DFT results

According to TASK, HgPb<sub>4</sub>Se<sub>5</sub> (R-3m) has a theoretical minimum direct energy gap of 1.288 eV.